Formula & Case & Method & Remark & Highest stable charge [e] & Lowest stable charge [e] \\
\hline
gamma-InSe & iodine incorporated on the selenium sublattice, Wyckoff 3a site, 3-fold coordinated by In, mean neighbour distance 2.65 Å & r²SCAN+rVV10 with HSE06 band edges & this method missed its lab check & 1 & 0.00 \\